Relaxed structures from a DFT study of these cases:
- a P vacancy with added F near the interface of Al2O3 on In-terminated InP(001)
- a P vacancy near the interface of Al2O3 on In-terminated InP(001)

They can include metastable forms and reference structures, such as a clean host or a free molecule. Learned potentials proposed many of the starting structures, and made any amorphous part.

A periodic cell (Al58FH2In56O98P47, charge -1, net moment 1 μB), relaxed in r2SCAN:
262
Lattice="11.8136 0 0 0 11.8136 0 0.3338 0.4991 31.6408" pbc="T T T"
In 6.455 5.701 0.008
In 0.504 0.135 0.071
In 8.983 3.036 0.143
O 7.874 10.843 0.101
In 2.754 3.292 0.223
In 11.502 6.279 0.163
In 6.049 0.036 0.413
In 8.905 9.218 0.888
In 2.926 9.079 1.002
P 4.502 4.75 1.543
P 7.395 1.772 1.694
P 10.268 4.639 1.693
P 1.523 1.713 1.823
P 1.341 7.403 1.842
P 7.294 7.483 1.762
P 10.624 10.772 1.846
P 4.536 10.64 2.036
In 5.871 3.267 3.141
In 8.942 0.293 3.199
In 11.792 3.188 3.191
In 3.04 6.058 3.223
In 8.822 6.084 3.251
In 11.831 9.103 3.31
In 2.948 0.32 3.388
In 5.952 8.982 3.369
P 4.509 1.773 4.74
P 10.336 1.765 4.75
P 1.509 4.61 4.688
P 7.35 4.636 4.736
P 10.329 7.576 4.708
P 7.475 10.563 4.683
P 4.393 7.576 4.781
P 1.52 10.551 4.79
In 5.96 0.211 6.175
In 11.808 0.238 6.204
In 2.959 3.165 6.225
In 8.846 3.196 6.233
In 5.91 6.115 6.24
In 11.846 6.117 6.17
In 8.889 9.072 6.21
In 2.964 9.083 6.278
P 1.492 1.679 7.7
P 7.391 1.69 7.692
P 4.409 4.654 7.694
P 10.35 4.673 7.675
P 1.465 7.593 7.694
P 7.391 7.616 7.689
P 4.47 10.573 7.686
P 10.352 10.553 7.68
In 2.958 0.183 9.197
In 8.871 0.207 9.163
In 5.883 3.165 9.151
In 11.824 3.187 9.157
In 2.942 6.124 9.182
In 8.882 6.148 9.178
In 5.902 9.073 9.188
In 11.804 9.072 9.181
P 4.424 1.695 10.64
P 10.351 1.697 10.612
P 7.33 4.69 10.595
P 7.393 10.548 10.635
P 1.453 4.676 10.653
P 4.413 7.59 10.652
P 10.369 7.588 10.682
P 1.478 10.504 10.676
In 8.816 3.197 12.007
In 5.924 0.226 12.11
In 11.814 0.212 12.119
In 2.956 3.208 12.099
In 8.855 9.063 12.121
In 5.87 6.125 12.174
In 11.864 6.153 12.237
In 2.866 8.932 12.198
P 7.434 1.729 13.533
P 10.224 4.662 13.521
P 4.377 10.533 13.468
P 1.466 1.748 13.565
P 4.401 4.622 13.633
P 7.396 7.593 13.617
P 10.312 10.558 13.579
P 1.578 7.429 13.845
In 11.58 3.076 14.937
In 3.005 0.249 14.96
In 5.909 3.119 15.043
In 11.757 9.018 15.035
In 5.883 9.154 14.967
In 8.876 0.274 15.062
In 8.855 6.093 15.145
In 2.939 5.578 15.588
F 0.808 4.734 15.71
P 4.546 7.528 16.432
P 1.376 10.718 16.368
P 7.154 10.822 16.434
P 4.552 1.526 16.487
P 7.358 4.583 16.622
P 10.374 7.556 16.616
P 10.371 1.65 16.655
In 2.886 9.029 17.434
In 3.086 3.336 17.536
In 8.728 9.2 17.467
In 6.277 6.476 17.973
In 0.421 0.526 18.141
In 8.792 3.025 18.136
In 5.982 0.403 18.437
O 1.418 7.865 18.384
O 1.526 2.235 18.631
In 11.869 6.228 18.553
O 7.29 8.134 18.6
O 7.76 1.402 19.115
O 4.47 3.304 19.148
H 9.584 4.044 19.289
O 2.658 10.092 19.299
O 8.629 10.248 19.344
O 3.499 6.006 19.659
O 4.273 0.655 19.765
Al 1.293 8.944 19.752
O 5.621 10.243 19.821
Al 7.136 9.316 19.916
O 0.783 4.665 19.96
Al 4.671 4.799 19.997
O 6.158 5.787 19.985
O 11.414 9.351 20.035
O 11.565 11.814 20.044
Al 1.148 2.978 20.185
Al 10.11 10.673 20.292
Al 3.955 10.806 20.302
Al 4.356 2.215 20.717
O 11.682 6.973 20.732
Al 7.962 1.413 20.922
O 11.441 2.486 20.976
O 6.244 2.157 21.112
Al 3.12 6.796 21.12
O 2.255 8.294 21.11
O 2.603 2.915 21.213
O 9.546 0.468 21.299
Al 0.469 5.522 21.441
O 7.157 8.246 21.386
Al 6.218 6.712 21.537
O 4.765 4.004 21.592
Al 10.935 8.38 21.552
O 9.541 9.61 21.636
Al 11.391 0.807 21.748
O 8.532 3.058 21.677
O 3.166 10.63 21.982
Al 10.266 3.261 22.1
Al 6.691 3.667 22.109
O 4.557 6.918 22.145
O 7.314 11.942 22.112
O 2.151 5.66 22.156
O 4.269 1.161 22.34
O 10.911 4.895 22.407
O 1.239 0.895 22.533
Al 3.072 4.058 22.578
O 6.918 5.433 22.564
Al 2.153 9.24 22.623
O 9.824 7.424 22.672
Al 8.432 8.596 22.694
O 0.335 9.066 22.71
Al 5.952 1.06 22.774
Al 8.961 11.498 22.972
Al 2.851 12.123 22.986
O 10.849 11.478 23.194
O 10.964 2.31 23.43
O 6.491 2.665 23.555
Al 10.217 6.027 23.641
O 1.593 3.721 23.748
O 2.879 8.102 23.797
Al 1.012 2.034 23.933
O 4.135 4.732 23.871
Al 3.797 6.548 23.947
O 8.514 9.997 23.882
O 7.564 7.716 24.036
Al 11.774 10.251 23.992
O 8.806 1.101 24.131
Al 7.2 6.017 24.254
O 1.788 10.343 24.252
O 2.768 1.232 24.531
O 8.906 5.207 24.46
O 6.126 0.421 24.562
O 11.696 6.361 24.59
Al 7.305 1.724 24.775
Al 1.155 5.092 24.859
O 5.279 6.82 24.874
Al 10.261 1.635 25.072
Al 2.39 8.975 25.257
Al 8.147 8.963 25.299
O 12.044 1.412 25.396
Al 5.01 4.569 25.39
O 6.753 4.761 25.428
O 2.59 5.937 25.387
O 10.979 9.576 25.414
O 6.333 9.566 25.594
O 9.423 7.603 25.762
Al 8.478 4.125 25.894
Al 11.344 7.77 25.867
Al 3.668 1.402 26.046
O 10.175 3.312 25.968
Al 5.389 8.156 26.049
Al 6.056 11.249 26.037
O 4.584 2.971 26.13
O 7.787 2.488 26.231
O 1.014 4.27 26.446
O 1.227 8.315 26.384
O 3.716 8.743 26.379
O 9.71 0.467 26.482
O 4.545 11.818 26.729
O 8.567 9.729 26.908
Al 10.246 10.522 26.881
Al 0.737 0.971 26.984
O 4.482 5.325 27.022
Al 2.601 5.081 27.135
Al 11.385 3.585 27.233
O 11.082 6.532 27.191
Al 9.317 6.642 27.233
O 12.052 11.171 27.241
O 2.374 1.441 27.299
O 6.545 7.455 27.252
O 8.638 5.043 27.439
O 6.913 12.081 27.398
Al 8.402 1.284 27.576
Al 2.585 8.077 27.753
Al 4.798 3.64 27.89
O 11.526 1.989 28.039
O 1.914 6.415 28.108
Al 5.539 6.322 28.271
Al 7.649 8.855 28.258
O 3.055 3.79 28.372
O 10.803 9.422 28.419
Al 5.368 12.161 28.517
O 4.872 2.068 28.62
O 6.148 4.62 28.645
Al 12.073 6.128 28.552
O 4.139 7.538 28.558
O 6.086 9.683 28.644
O 8.835 7.469 28.659
O 8.554 2.672 28.751
O 11.653 4.426 28.815
Al 0.402 10.36 28.77
Al 3.052 1.918 28.932
Al 7.877 4.253 28.904
O 1.992 9.516 28.859
O 9.201 12.118 29.028
O 3.672 11.939 29.327
Al 10.651 1.215 29.407
Al 5.165 8.55 29.581
Al 10.008 8.394 29.676
O 11.471 7.109 29.804
O 8.475 9.54 29.771
O 6.115 7.086 29.934
O 11.785 11.705 29.896
Al 3.015 10.499 29.972
Al 8.027 11.207 29.983
O 6.431 12.032 30.004
O 1.732 2.152 30.142
Al 0.557 3.489 30.168
O 8.12 4.829 30.611
O 10.903 2.475 30.719
O 4.164 9.372 30.723
H 4.284 2.963 30.89
O 1.269 4.734 31.193
O 10.361 8.424 31.434
O 2.104 10.836 31.431

A periodic cell (Al58FH2In56O98P47), relaxed in r2SCAN:
262
Lattice="11.8136 0 0 0 11.8136 0 0.3338 0.4991 31.6408" pbc="T T T"
In 6.454 5.711 -0.002
In 0.51 0.142 0.062
In 8.99 3.054 0.148
O 7.904 10.854 0.092
In 2.756 3.311 0.219
In 11.506 6.295 0.159
In 6.075 0.036 0.418
In 8.926 9.231 0.899
In 2.938 9.086 0.996
P 4.523 4.748 1.557
P 7.42 1.771 1.708
P 10.294 4.645 1.702
P 1.548 1.714 1.824
P 1.362 7.403 1.848
P 7.32 7.485 1.769
P 10.65 10.776 1.863
P 4.561 10.634 2.039
In 8.973 0.299 3.218
In 11.827 3.195 3.202
In 5.902 3.27 3.155
In 3.069 6.065 3.234
In 8.852 6.09 3.262
In 0.05 9.105 3.323
In 2.982 0.325 3.391
In 5.983 8.985 3.381
P 1.553 4.611 4.715
P 10.368 7.575 4.733
P 7.51 10.562 4.71
P 4.548 1.769 4.761
P 10.377 1.766 4.77
P 7.39 4.634 4.756
P 4.432 7.574 4.804
P 1.561 10.552 4.806
In 6.004 0.215 6.203
In 11.854 0.239 6.221
In 0.082 6.122 6.195
In 8.935 9.076 6.234
In 3.01 3.165 6.251
In 8.889 3.196 6.254
In 5.955 6.114 6.258
In 3.01 9.088 6.296
P 1.546 1.669 7.731
P 7.444 1.688 7.734
P 4.474 4.644 7.734
P 10.412 4.659 7.703
P 1.517 7.602 7.734
P 7.444 7.608 7.719
P 4.516 10.571 7.723
P 10.406 10.554 7.717
In 3.007 0.179 9.236
In 8.934 0.211 9.201
In 5.951 3.164 9.204
In 11.882 3.171 9.186
In 3.001 6.12 9.203
In 8.949 6.139 9.19
In 5.959 9.073 9.209
In 11.867 9.091 9.225
P 4.467 1.697 10.689
P 10.433 1.677 10.678
P 1.516 4.663 10.684
P 7.449 4.667 10.65
P 4.483 7.577 10.686
P 10.432 7.58 10.712
P 7.456 10.539 10.672
P 1.528 10.521 10.762
In 5.981 0.221 12.127
In 8.94 3.187 12.091
In 8.929 9.059 12.145
In 11.886 0.241 12.243
In 3.004 3.208 12.156
In 5.978 6.122 12.173
In 11.919 6.133 12.241
In 2.941 8.919 12.226
P 4.433 10.528 13.501
P 7.505 1.71 13.562
P 4.514 4.626 13.626
P 10.363 4.654 13.65
P 1.492 1.849 13.722
P 7.481 7.587 13.656
P 10.388 10.503 13.658
P 1.621 7.391 13.887
In 3.047 0.252 14.968
In 5.979 3.109 15.047
In 5.944 9.138 14.978
In 11.831 8.971 15.131
In 8.917 12.049 15.082
In 8.885 6.048 15.182
In 11.634 3.169 15.256
In 3.042 5.644 15.505
P 1.439 10.704 16.397
P 4.605 1.528 16.485
P 4.616 7.511 16.454
P 7.198 10.793 16.458
P 10.362 1.568 16.735
P 7.397 4.557 16.657
P 10.39 7.494 16.718
F 0.238 4.715 16.789
In 2.949 9.005 17.446
In 3.06 3.295 17.474
In 8.764 9.194 17.538
In 6.337 6.459 17.992
In 0.437 0.474 18.182
In 8.827 3.009 18.177
O 1.417 7.85 18.349
In 5.987 0.402 18.456
In 11.89 6.251 18.462
O 1.501 2.24 18.576
O 7.31 8.134 18.637
O 7.75 1.419 19.127
O 4.413 3.332 19.103
H 9.639 4.118 19.242
O 2.653 10.076 19.287
O 8.602 10.293 19.36
O 3.438 6.017 19.623
O 4.236 0.669 19.741
Al 1.264 8.953 19.715
O 0.66 4.704 19.798
O 5.605 10.267 19.806
Al 7.12 9.337 19.936
Al 4.614 4.817 19.97
O 6.109 5.796 19.985
O 11.385 9.37 19.979
Al 1.091 3.012 20.106
O 11.561 11.832 20.089
Al 10.091 10.712 20.31
Al 3.932 10.822 20.296
O 11.583 6.965 20.607
Al 4.305 2.233 20.693
Al 7.925 1.429 20.932
O 11.407 2.531 20.934
O 6.199 2.174 21.092
O 2.533 2.96 21.148
Al 3.064 6.794 21.097
O 2.187 8.284 21.082
O 9.514 0.491 21.305
Al 0.387 5.528 21.346
O 7.112 8.262 21.394
Al 6.168 6.727 21.537
Al 10.894 8.381 21.498
O 4.703 4.008 21.56
O 9.516 9.604 21.608
O 8.491 3.079 21.653
Al 11.361 0.859 21.785
O 3.139 10.624 21.961
Al 10.225 3.279 22.076
Al 6.641 3.683 22.094
O 2.055 5.639 22.062
O 4.497 6.914 22.121
O 7.272 11.959 22.106
O 4.216 1.178 22.316
O 10.874 4.911 22.363
O 1.222 0.916 22.525
Al 3.012 4.075 22.545
O 6.865 5.444 22.554
O 9.805 7.421 22.634
Al 2.109 9.237 22.598
Al 8.415 8.599 22.686
O 0.29 9.064 22.665
Al 5.901 1.074 22.768
Al 8.924 11.523 22.98
Al 2.817 12.111 22.981
O 10.814 11.485 23.192
O 10.941 2.29 23.374
O 6.443 2.679 23.538
Al 10.188 6.036 23.627
O 1.568 3.729 23.734
O 4.093 4.745 23.842
O 2.834 8.096 23.769
Al 1.012 2.039 23.933
O 8.496 10.005 23.864
Al 3.776 6.562 23.958
O 7.559 7.72 24.024
Al 11.732 10.238 23.965
O 8.768 1.132 24.115
Al 7.162 6.03 24.247
O 1.751 10.339 24.212
O 8.875 5.208 24.432
O 2.745 1.219 24.528
O 6.089 0.435 24.551
O 11.668 6.362 24.572
Al 7.263 1.744 24.767
O 5.273 6.848 24.844
Al 1.13 5.102 24.85
Al 10.235 1.641 25.058
Al 2.361 8.978 25.234
Al 8.132 8.968 25.291
O 12.019 1.434 25.381
Al 4.981 4.536 25.36
O 6.721 4.758 25.404
O 2.566 5.951 25.368
O 10.955 9.573 25.396
O 6.322 9.575 25.578
O 9.406 7.6 25.75
O 10.158 3.322 25.94
Al 8.456 4.133 25.877
Al 11.323 7.77 25.859
Al 3.649 1.385 26.045
Al 5.375 8.169 26.041
Al 6.039 11.254 26.029
O 4.566 2.952 26.108
O 7.765 2.499 26.22
O 3.694 8.749 26.346
O 0.998 4.274 26.431
O 1.205 8.32 26.367
O 9.689 0.47 26.454
O 4.526 11.805 26.725
O 8.555 9.732 26.895
Al 10.231 10.528 26.87
Al 0.713 0.979 26.97
O 4.466 5.315 26.988
Al 2.585 5.081 27.125
Al 11.365 3.593 27.219
O 11.066 6.532 27.182
Al 9.3 6.644 27.227
O 6.537 7.454 27.231
O 12.03 11.177 27.222
O 2.353 1.435 27.293
O 8.62 5.045 27.423
O 6.898 12.087 27.385
Al 8.389 1.288 27.562
Al 2.569 8.083 27.733
Al 4.786 3.636 27.872
O 11.503 1.996 28.022
O 1.9 6.421 28.092
Al 5.53 6.319 28.246
Al 7.638 8.861 28.25
O 3.044 3.787 28.352
O 10.791 9.425 28.406
Al 12.061 6.133 28.545
O 4.132 7.54 28.522
Al 5.362 12.155 28.519
O 4.86 2.064 28.603
O 6.136 4.619 28.622
O 6.069 9.682 28.624
O 8.55 2.674 28.734
O 8.823 7.473 28.652
O 11.648 4.428 28.804
O 1.98 9.523 28.84
Al 0.389 10.368 28.756
Al 3.041 1.916 28.923
Al 7.866 4.251 28.894
O 9.199 12.119 29.005
O 3.665 11.94 29.326
Al 10.64 1.226 29.401
Al 5.151 8.546 29.561
Al 9.999 8.4 29.669
O 11.458 7.11 29.799
O 8.462 9.543 29.759
O 6.098 7.081 29.919
O 11.78 11.715 29.885
Al 3.003 10.497 29.963
Al 8.035 11.213 29.978
O 6.434 12.03 30.004
O 1.725 2.156 30.136
Al 0.553 3.497 30.161
O 8.112 4.826 30.604
O 10.898 2.486 30.712
O 4.15 9.363 30.706
H 4.279 3.017 30.854
O 1.269 4.743 31.186
O 10.368 8.443 31.424
O 2.102 10.835 31.428

A periodic cell (Al58FH2In56O98P47, charge +1, net moment 1 μB), relaxed in r2SCAN:
262
Lattice="11.8136 0 0 0 11.8136 0 0.3338 0.4991 31.6408" pbc="T T T"
In 6.455 5.704 0
In 0.505 0.136 0.064
In 8.984 3.043 0.145
O 7.89 10.851 0.104
In 2.753 3.302 0.211
In 11.503 6.283 0.162
In 6.058 0.034 0.416
In 8.915 9.223 0.894
In 2.929 9.078 0.997
P 4.513 4.746 1.542
P 7.405 1.77 1.696
P 10.28 4.638 1.695
P 1.54 1.711 1.818
P 1.35 7.399 1.841
P 7.307 7.48 1.762
P 10.639 10.772 1.851
P 4.546 10.632 2.034
In 5.886 3.266 3.133
In 8.956 0.295 3.189
In 11.812 3.188 3.178
In 3.055 6.059 3.209
In 8.837 6.084 3.244
In 0.035 9.1 3.303
In 2.966 0.321 3.377
In 5.966 8.979 3.36
P 4.533 1.768 4.741
P 10.358 1.763 4.743
P 1.534 4.609 4.686
P 7.37 4.63 4.736
P 10.352 7.569 4.711
P 7.494 10.56 4.679
P 4.411 7.57 4.778
P 1.542 10.547 4.787
In 5.989 0.21 6.162
In 11.83 0.236 6.18
In 2.991 3.17 6.208
In 8.87 3.189 6.217
In 5.931 6.111 6.22
In 11.874 6.109 6.157
In 8.914 9.073 6.191
In 2.992 9.082 6.261
P 1.517 1.683 7.682
P 7.428 1.68 7.698
P 4.455 4.641 7.702
P 10.38 4.659 7.675
P 1.5 7.586 7.694
P 7.416 7.612 7.676
P 4.503 10.566 7.685
P 10.377 10.555 7.675
In 2.993 0.202 9.149
In 5.939 3.16 9.148
In 11.846 3.162 9.139
In 8.903 6.14 9.136
In 11.835 9.073 9.145
In 8.905 0.2 9.16
In 2.984 6.117 9.156
In 5.948 9.075 9.166
P 4.471 1.68 10.632
P 10.395 1.67 10.641
P 1.486 4.662 10.634
P 7.416 4.664 10.618
P 4.477 7.569 10.646
P 10.369 7.602 10.648
P 1.498 10.54 10.638
P 7.43 10.538 10.653
In 2.976 3.171 12.046
In 8.904 3.181 12.047
In 5.971 0.228 12.105
In 5.961 6.116 12.142
In 11.836 6.13 12.123
In 2.953 9.02 12.071
In 8.886 9.052 12.126
In 11.841 11.995 12.143
P 4.446 10.505 13.481
P 1.526 1.726 13.57
P 7.462 1.741 13.555
P 4.465 4.575 13.58
P 10.35 4.643 13.59
P 10.331 10.523 13.638
P 1.488 7.586 13.651
P 7.468 7.556 13.663
In 3.036 12.02 14.933
In 11.781 3.122 15.013
In 2.962 6.01 15.009
In 5.941 9.121 14.983
In 8.911 0.295 15.073
In 5.941 3.118 15.073
In 11.786 9.037 15.126
In 8.872 5.988 15.162
F 1.3 4.729 15.752
P 1.403 10.728 16.407
P 4.655 1.422 16.459
P 4.536 7.491 16.456
P 7.239 10.771 16.462
P 10.416 1.697 16.66
P 7.369 4.551 16.666
P 10.431 7.416 16.705
In 2.922 9.048 17.461
In 8.78 9.134 17.542
In 3.115 3.062 17.605
In 6.283 6.43 18.003
In 0.35 0.496 18.184
In 8.823 3.016 18.187
O 1.414 7.92 18.412
In 6.032 0.362 18.5
O 7.261 8.124 18.604
O 1.472 2.185 18.661
In 11.835 6.411 18.656
O 7.786 1.41 19.144
O 4.493 3.299 19.159
H 9.632 4.143 19.234
O 2.68 10.122 19.302
O 8.616 10.242 19.358
O 3.432 5.999 19.653
O 4.27 0.677 19.753
O 0.632 4.721 19.829
Al 1.296 9.039 19.77
O 5.625 10.27 19.818
Al 7.123 9.308 19.937
Al 4.613 4.804 20.011
O 6.102 5.794 20
O 11.394 9.358 20.024
O 11.541 11.823 20.094
Al 1.08 3.02 20.156
Al 10.082 10.703 20.335
Al 3.958 10.841 20.329
Al 4.344 2.226 20.74
O 11.57 6.96 20.705
Al 7.937 1.428 20.963
O 11.393 2.534 20.961
O 6.22 2.166 21.12
Al 3.066 6.798 21.121
O 2.201 8.3 21.106
O 2.543 2.978 21.166
O 9.515 0.483 21.325
Al 0.389 5.509 21.419
O 7.124 8.244 21.394
O 4.716 3.997 21.599
Al 6.17 6.717 21.562
Al 10.898 8.401 21.567
O 9.51 9.605 21.633
O 8.496 3.078 21.678
Al 11.354 0.86 21.817
O 3.151 10.628 21.98
Al 10.22 3.278 22.12
Al 6.652 3.676 22.13
O 2.061 5.645 22.093
O 4.5 6.912 22.14
O 7.276 11.944 22.121
O 4.23 1.164 22.333
O 10.864 4.907 22.414
O 1.227 0.916 22.536
Al 3.018 4.075 22.578
O 6.869 5.438 22.575
Al 2.128 9.242 22.635
O 9.807 7.433 22.678
Al 8.407 8.596 22.71
O 0.309 9.077 22.703
Al 5.914 1.056 22.802
Al 8.924 11.512 23.007
Al 2.82 12.11 23.007
O 10.817 11.476 23.209
O 10.944 2.272 23.393
O 6.449 2.664 23.566
O 1.561 3.731 23.748
Al 10.179 6.048 23.675
O 2.846 8.1 23.797
O 4.094 4.743 23.869
O 8.492 9.999 23.886
Al 1.017 2.035 23.957
Al 3.774 6.558 23.994
O 7.55 7.715 24.037
Al 11.748 10.252 24.004
O 8.769 1.126 24.133
O 1.774 10.353 24.236
Al 7.15 6.027 24.274
O 2.748 1.232 24.54
O 8.866 5.204 24.456
O 6.095 0.419 24.568
O 11.676 6.366 24.591
Al 7.265 1.731 24.799
Al 1.129 5.101 24.877
O 5.277 6.841 24.865
Al 10.235 1.631 25.083
Al 2.373 8.985 25.263
Al 8.13 8.96 25.311
O 12.021 1.418 25.397
Al 4.982 4.525 25.385
O 6.719 4.747 25.424
O 2.566 5.95 25.388
O 10.96 9.573 25.417
O 6.323 9.565 25.591
O 9.411 7.591 25.754
O 10.161 3.316 25.949
Al 8.455 4.126 25.896
Al 11.33 7.774 25.88
Al 6.036 11.239 26.047
Al 3.648 1.381 26.066
O 4.569 2.942 26.126
Al 5.378 8.162 26.065
O 7.769 2.493 26.246
O 1.001 4.266 26.449
O 1.212 8.321 26.384
O 3.702 8.746 26.372
O 9.687 0.463 26.471
O 4.521 11.795 26.733
O 8.556 9.721 26.912
Al 10.229 10.522 26.894
Al 0.713 0.973 26.992
O 4.466 5.307 27.005
Al 2.588 5.073 27.149
Al 11.362 3.588 27.235
O 11.069 6.529 27.192
Al 9.303 6.638 27.237
O 6.545 7.442 27.242
O 12.031 11.17 27.237
O 2.352 1.432 27.308
O 8.626 5.038 27.437
O 6.895 12.082 27.393
Al 8.387 1.279 27.583
Al 2.571 8.075 27.754
Al 4.789 3.628 27.892
O 11.498 1.99 28.035
O 1.9 6.414 28.107
Al 5.535 6.311 28.261
Al 7.639 8.848 28.267
O 3.047 3.781 28.373
O 10.79 9.42 28.42
O 4.136 7.528 28.537
Al 5.358 12.147 28.528
O 4.861 2.055 28.614
O 6.141 4.61 28.635
Al 12.06 6.126 28.557
O 6.069 9.674 28.627
O 8.826 7.466 28.662
O 8.559 2.666 28.756
O 11.641 4.424 28.816
Al 0.389 10.361 28.771
Al 3.042 1.909 28.94
Al 7.87 4.244 28.906
O 1.98 9.514 28.853
O 9.194 12.106 29.016
O 3.662 11.934 29.335
Al 10.632 1.22 29.412
Al 5.153 8.541 29.571
Al 10 8.391 29.681
O 11.46 7.109 29.806
O 8.459 9.532 29.778
O 6.107 7.08 29.924
O 11.774 11.71 29.893
Al 3.003 10.491 29.971
Al 8.029 11.202 29.99
O 6.43 12.019 30.008
O 1.72 2.15 30.145
Al 0.547 3.49 30.171
O 8.114 4.826 30.611
O 10.895 2.477 30.723
O 4.152 9.36 30.714
H 4.281 2.988 30.866
O 1.264 4.738 31.191
O 10.364 8.429 31.436
O 2.096 10.828 31.432
